First-principles data

formula; symmetry; functional; net magnetization [Bohr magnetons per atom]
B₂HgO₆Sn; #148; r2SCAN+rVV10; 0.00
Ag₁₆Al₈In₈OSe₃₁; #1; HSEsol; 0.00
BaS₄Sn₃; #6; HSE06+D3; 0.00
HfPtAl; Pnma; r2SCAN; 0.00